Calculated properties

| compound | symmetry | case | method | remark | result |
|---|---|---|---|---|---|
| HfO2 | Pca21 | F on O's site next to F on O's site, charge -1, spin 1/2, on the O site with 3 Hf at a mean 2.10 Å and the O site with 4 Hf at a mean 2.18 Å, about C1 symmetry, nucleus: Hf with 5 O at 2.10 to 2.21 Å and 2 F at 2.12 to 2.20 Å, 3.44 Å from the atom with the most spin | r2SCAN on HSE06 geometries | hardly checked against measurements for such a metal; this charge is never the stable one; the electron may be partly the host's own; the orbital term is left out, and may be large; the isotropic part lacks core polarization | ¹⁷⁷Hf Fermi contact hyperfine interaction 45.0 MHz; ¹⁷⁷Hf anisotropic hyperfine parameter b (A∥ = a + 2b) -3.84 MHz |
| clean NiSi(010) (Pnma setting, b the shortest axis) | - | C atom (bonded to 3 H and N; one of 4 alike) of intact adsorbed Hf(NEtMe)4, surface coverage 0.44 nm⁻² | PBEsol ΔSCF on r2SCAN+rVV10 geometries | not checked against measurements; the thin slab distorts; the surface is metastable, as it has a lower form; a charge-transfer final state, so the main line may lie higher | core-level C 1s binding-energy shift (relative to C bonded to 3 H and N in gaseous Hf(NEtMe)4, a mean over 4 such atoms, after adding the adsorbate-free surface's work function) 0.25 eV |
| amorphous InZnO_x (In/Zn = 1/2) | - | Zn atom (with a share of the trapped electrons; neighbours O at 1.94, 1.97 and 2.12 Å; nearest metal In at 2.64 Å; 4.17 Å from the defect) at interstitial H (charge -1; as a hydroxyl; nearest metals Zn at 2.2 Å, Zn at 2.4 Å, Zn at 2.5 Å, In at 2.7 Å and In at 2.7 Å) | HSE06 ΔSCF on r2SCAN geometries | not checked against measurements; a learned potential made the glass; metals trap two of the electrons, and in HSE06 such forms are almost never as stable as charge +1; includes a lasting rearrangement of the glass; without the cell's charged background, about 0.2 eV higher per unit of positive charge | Zn 2p binding energy relative to the average for zinc in the defect-free film 0.25 eV |
| GaN(0001) with OH (θ = 3/4) and H2O (θ = 1/4) coadsorbed on separate top-layer Ga atoms | - | C atom (in C6H8N, which has no bond to the surface; bonded to H and 2 C; one of 5 alike) of reacted aniline (turned into C6H8N (with H from the slab, with no bond to the surface)), surface coverage 0.95 nm⁻² | r2SCAN ΔSCF on r2SCAN+rVV10 geometries | its lab check passed, but had no case like this; the slab has an unscreened polarization field; the surface is metastable, as it has a lower form; the slab's own field lowers the top's lines by roughly 0.2 eV against the substrate's; other products may be lower | BE(C 1s) relative to E_vac of the surface prior to adsorption (single-line experimental calibration) 290.24 eV |
| Gd dopant on the Al sublattice at the (10-10)-plane 180° domain wall in wurtzite AlN | - | zigzag IDB* wall, defect charge q = 0, A_wall = 185 Å² per defect | r2SCAN+rVV10 | - | smallest Gd bond length, most stable domain-wall configuration 2.18 angstrom; q_Bader(Gd) at the most stable domain-wall site 1.86 e; shortest Gd bond length in the preferred domain 2.18 angstrom; Bader charge on Gd in the energetically favored domain 1.86 e |
| amorphous In-Ga-Zn oxide (In:Ga:Zn = 1:4:1) | - | O atom (bonded to 3 Ga and 1 Zn; 2.91 Å from the defect) at interstitial H (charge -1; as a hydroxyl; nearest metals Ga at 2.3 Å, Ga at 2.5 Å, Ga at 2.5 Å, Ga at 2.9 Å and In at 3.3 Å) | r2SCAN | such values missed their lab check; a learned potential made the glass; metals trap two of the electrons, and in HSE06 such forms are almost never as stable as charge +1; includes a lasting rearrangement of the glass | C_Q (e²qQ/h) of ¹⁷O -2.29 MHz; asymmetry η_Q of the quadrupole coupling tensor 0.80 |
| InGaZnO4 | P2/m | Al on Zn's site next to a vacancy of Zn, with its cations ordered, net spin 1 μB at charge 0 and 0 μB at charge -1 | r2SCAN | one charge is never the lowest (negative U); such energies were too low in their lab check | E_em^vert (e⁻ capture, initial q = 0) 1.25 eV; vertical absorption energy for exciting a valence band electron to the defect at charge 0 0.54 eV |
| 3C-CSi | - | substitutional rhodium impurity at the silicon site, 3C, charge state 0, S = 1/2, approx. C_3v symmetry | DD-PBE0 on HSE06 geometries | - | total spin population on the C atoms 0.42 electrons; total spin population on the Rh atoms 0.29 electrons; total spin population on the Si atoms 0.29 electrons |
| reaction Ni(dmap)* → Ni* + dmap* on Al-terminated Ni2Al3(10-11) | - | dmap: 1-dimethylamino-2-propoxide | harmonic transition-state theory on r2SCAN+rVV10//rev-vdW-DF2 | the same calculation in rev-vdW-DF2 missed its lab check on barriers; an earlier saddle may be higher | log₁₀ of the forward rate constant k_f (s⁻¹) at 200 °C 2.9; log₁₀ of the forward rate constant k_f (s⁻¹) at 300 °C 4.6; log₁₀ of the forward rate constant k_f (s⁻¹) at 400 °C 5.8; log10 k_b (s⁻¹ per site, unit coverages) at 300 °C 7.9 |
| bare W(110) | - | band of the Mo-O stretch of O bonded to Mo and W (mixed with the W-O stretch of O bonded to Mo and W; one mode per cell) at the reacting site after the step MoO2Cl2 → MoO2Cl* + Cl*, 1.1 nm² cell | r2SCAN+rVV10 | the product may have lower forms | mean bond distance of the stretching bonds 1.877 angstrom; Cartesian interatomic force constant along the bond 14.8 eV/Å²; contribution of the assigned motion to the band 62 % |
| wurtzite OZn | - | substitutional silicon impurity at the oxygen site, dopant-favourable growth limit, (Δμ_Si, Δμ_O) = (-2.73, -3.28) eV with respect to the elements | r2SCAN with HSE06 band edges | not checked against measurements | defect formation energy at the valence band maximum (q = +2) 0.61 eV |
| a-SiO2 surface at a coverage of 4.1 OH/nm² | - | band of the Si-O stretch of OH bonded to Si (mixed with the motion of the slab's own bonds; the lower in wavenumber of 2 such; 4 modes per cell) at the reacting site before the step O-H* + SiMe3(OEt) → O-SiMe2(OEt)* + CH4, lateral cell size 1.5 nm² | PBEsol | such values missed their lab check in r2SCAN+rVV10; one small patch, and a learned potential made the glass | harmonic vibrational frequency (intensity-weighted average) 944 1/cm |
| beta-Ga2O3 | C2/m | S on O's site next to Zn on Ga's site, charge +3, at a 6-fold site of Ga and a 4-fold site of O, C1 but nearly Cs symmetry | PBEsol at r2SCAN's lattice | - | mean separation of the defect's sulfur atom from 2 neighbouring oxygen atoms 1.586 angstrom |
| Ge-I | - | pair made of interstitial hydrogen and tin at a substitutional site, at the measured lattice, charge -1, C3v symmetry, local vibrational mode: the highest of 2, mainly a stretch of Ge-H | r2SCAN | the cell may be too small; the neighbours' giving way would lower it by roughly 3% | anharmonic fundamental wavenumber without mode coupling 1330 1/cm; first-overtone band position including anharmonicity 2576 1/cm; anharmonic fundamental ν_01 after H → D isotopic substitution 963 1/cm; anharmonic H/D frequency ratio 1.382; relative anharmonic correction to the harmonic frequency -6.6 % |
| HfO4Zr | Cmmm | substitutional rhodium impurity at the zirconium site | DD-RSH-CAM | this charge state isn't settled | d_NN(Rh–O) at q = +3 1.91 angstrom; rhodium displacement from the lattice site in the +3 charge state 0.08 angstrom; d_NN(Rh–O) at q = +1 1.91 angstrom; rhodium displacement from the lattice site in the +1 charge state 0.00 angstrom; d_NN(Rh–O) at q = 0 1.98 angstrom; rhodium displacement from the lattice site in the 0 charge state 0.00 angstrom |
| baddeleyite (O2Zr) | - | pair made of the oxygen self-interstitial and a substitutional tantalum impurity at the zirconium site, charge 0, spin 1/2, about C1 symmetry, nucleus: O with 2 O at 2.03 to 2.30 Å and 3 Zr at 2.11 to 2.38 Å, part of the defect and with the most spin | r2SCAN on HSE06 geometries | this charge is never the stable one; in a test radical the isotropic part was over 25% off the all-electron value | ¹⁷O isotropic hyperfine coupling constant -88.7 MHz; anisotropic part b of the ¹⁷O hyperfine interaction (A∥ = a_iso + 2b) -91.4 MHz |
| amorphous phase of In-Ga-Zn-O with 4:1:1 cation stoichiometry | - | nearest metal to an H on metal at an O vacancy holding one H (charge -1; with two electrons trapped on metals) | r2SCAN ΔSCF | not checked against measurements; a learned potential made the glass; without the cell's charged background, about 0.2 eV higher per unit of positive charge; most sites may ionize in a larger cell; some sites aren't minima in HSE06; most sites are probably less stable than at charge +1 | avg. ΔBE(Ga 2p) (4 Ga sites, vs. mean Ga BE of the defect-free film) -0.11 eV; ΔE_B(Ga 2p) relative to the Ga average in the defect-free film (minimum of 4 Ga sites) -0.25 eV; highest gallium 2p binding-energy shift among the 4 sites occupied by gallium, with that element's mean in the defect-free film taken as zero -0.05 eV |
| Pt2Al3 | P-3m1 | free-standing 0.52 nm thick (0001) film, 5 atomic layers, both faces Al-terminated and cut 0.97 Å above the next Pt layer, 300 K, current along [1-100] | RPBE on rescaled r2SCAN geometries | not checked against measurements | ballistic conductance per width G/W at -0.2 eV relative to the Fermi level 4.22 G₀/nm; ballistic conductance per width G/W at -0.1 eV relative to the Fermi level 5.06 G₀/nm; ballistic conductance per width G/W at +0.1 eV relative to the Fermi level 3.39 G₀/nm; ballistic conductance per width G/W at +0.2 eV relative to the Fermi level 2.66 G₀/nm |
| Cu(Me-amd) adsorbed on Al-terminated θ-CuAl2(001) precovered with 6.2 C2H5 per nm² | - | 1.46 nm² cell, Me-amd: N,N'-dimethylacetamidinate | rev-vdW-DF2 | this method missed its lab check on clean surfaces; the surface itself rearranges; the layer rearranges into a higher form than its reference, and a lower one may exist; an adsorbed state may be short-lived; the layer has a lower arrangement that the search missed | ΔE_ads relative to the clean surface (positive = weaker adsorption) 1.90 eV |
| second intermediate in the aqueous cleavage of the Si-O bond of Si(OH)3-OAl(OH)3⁻ (a cluster model of a silicate of Al) by F⁻ | - | 3 further explicit waters, etchant at 1 mol/L, associative path; at this point: adduct | ωB97M-V/SMD//B3LYP-D4 | continuum solvation is poor at so high a charge | Si-O WBO (bond to leaving group) 0.46; central Si atomic charge (IAO) 1.90 e; q_IAO(leaving O) -0.86 e; Si–F Wiberg index for the newly created bond 0.48 |
| SiHCl3 adsorbed on Si-terminated TaSi2(10-12) precovered with 7.9 Cl per nm² | - | simulation cell of 1.53 nm² in the surface plane | r2SCAN+rVV10//rev-vdW-DF2 | the same calculation in rev-vdW-DF2 missed its lab check on clean surfaces; the surface itself rearranges; the layer rearranges into a lower form than its reference; may include a further rebuilding of the surface | binding energy to the surface (negative if bound) -0.31 eV |
| substitutional Sb on Si sites at the MoSi2(110)/TaN(0001) interface (tetragonal MoSi2, Ta-terminated WC-type TaN) | - | one solute atom per 0.71 nm², with TaN strained 2.8% and 2.5% to fit a 4:9 surface-cell match at 0.1° rotation | RPBE | the same calculation in r2SCAN missed its lab check; an idealized interface, with no sites tried inside the TaN; the conductor would break within itself first | solute-induced change in the work of separation per solute atom in the Rice-Wang model, solute on the TaN side after fracture (negative = embrittling) -3.28 eV |
| otherwise H-covered Si(001)-2×1 | - | band of the scissor of GeH2 bonded to two Ge (one mode per cell) at the reacting site after the step Ge2H6(g) → Ge2H5* + H* (at the two atoms of one dimer (bare Ge and bare Ge)), 2.4 nm² cell | rev-vdW-DF2 | the product may have lower forms | harmonic frequency 828 1/cm |
| initially bare Ru(0001), after adsorbing 7.9 I per nm² | - | 0.76 nm² cell | r2SCAN+rVV10 | - | number of cleaved back bonds in the supercell 0 |
| amorphous InZnO_x (In/Zn = 2/1) | - | Zn atom (bonded to 4 O at 1.87 to 2.06 Å), quenched structure 6, no defects | r2SCAN | such values missed their lab check; a learned potential made the glass | ⁶⁷Zn NQCC (C_Q) 22.8 MHz; asymmetry η_Q of the quadrupole coupling tensor 0.80 |
| aqueous oxidation of an edge SiH2-Si linkage in an H-terminated 10-atom Si cluster that represents the (100) surface, by H2O2 in the presence of HCl | - | 3 additional explicit water molecules, 1 M preassociated etchant, single-step oxidation | PBE0-D3(BJ)/SMD//B3LYP-D4 | this method missed its lab check | free energy of the pre-reaction complex with respect to the isolated reactants at 25 °C 29.0 kJ mol⁻¹; ΔG_TS relative to separated reactants, 2 Si-O bond formations, Si-Si scission, O-O scission and transfer of 2 H, 25 °C 127.0 kJ mol⁻¹; ΔG(separated reactants → product complex) at 25 °C -425.7 kJ mol⁻¹ |
| Si3H8 adsorbed on Ni-terminated δ-Ni2Si(100) (axes b < a < c) precovered with 13.4 Si per nm² | - | 1.05 nm² cell | optB88-vdW//rev-vdW-DF2 | the same calculation in rev-vdW-DF2 missed its lab check on clean surfaces; an adsorbate has partly split; it may split as it lands; it binds differently on the clean surface | ΔE_ads relative to the clean surface (positive = weaker adsorption) 2.50 eV |
| surface-hydroxylated (0001) α-Al2O3 (areal density of bridging OH = 15.3 nm⁻²) | - | C atom (in a molecule with no bond to the surface; bonded to 3 H and C; one of 4 alike) of intact adsorbed Si(OEt)4, surface coverage 0.73 nm⁻² | PBEsol ΔSCF on r2SCAN+rVV10 geometries | its lab check passed, but had no case like this | BE(C 1s) relative to E_vac of the surface prior to adsorption (single-line experimental calibration) 289.59 eV |
| amorphous In-Ga oxide (In:Ga = 2:1) | - | Ga atom (bonded to 4 O at 1.83 to 1.85 Å), defect-free, quenched sample 4 | r2SCAN | such values missed their lab check; a learned potential made the glass | ⁷¹Ga quadrupolar coupling constant C_Q 13.9 MHz; asymmetry η_Q of the quadrupole coupling tensor 0.60 |
| amorphous GaZnO_x (Ga/Zn = 1/1) | - | O atom (neighbours Ga at 1.87 Å (which has 4 O), Ga at 1.88 Å (3 O), Ga at 1.91 Å (4 O); 3.26 Å from the defect) at an O vacancy holding one H (charge 0; as H on metal; the missing O was bonded to 1 Ga and 2 Zn; nearest metals Zn at 1.6 Å, Ga at 1.9 Å, Zn at 1.9 Å, Ga at 3.3 Å and Ga at 3.4 Å) | LAK on r2SCAN geometries | a learned potential made the glass; this form is never the stable one in HSE06 | N_s↑ − N_s↓ in the atom's PAW sphere 0.013 electrons; p contribution to the atom's net spin in its projector augmented-wave (PAW) sphere 0.063 electrons |
| substitutional Mo on an Al site near the amorphous Al2O3/amorphous InGaZnO4 interface | - | 0.6 Å into the amorphous Al2O3 from interface 2, at a site bonded to 4 O, Fermi level at the VBM of amorphous InGaZnO4, against bcc Mo and fcc Al | HISS | one site in one model; not converged with the cell's size; a hybrid's energy for a metal is a doubtful reference; not checked against measurements | defect formation energy in charge state +1 1.33 eV |
| GaAs | F-43m | Sn on Ga's site at the As core of the Frank partial of vacancy type, Burgers vector 1/3⟨111⟩, line along ⟨110⟩, fault plane (111), lowest core structure found, one defect per 16.0 Å of line | r2SCAN | - | shortest bond length of Sn at the dislocation core in the +1 charge state 2.59 angstrom; Löwdin charge on Sn at the dislocation core in charge state +1 0.49 e; distance from the dislocation core center to the most stable site, q = +1 1.6 angstrom; percentage excess in Voronoi volume, in the pristine core, at its preferred site in charge state +1 2.6 % |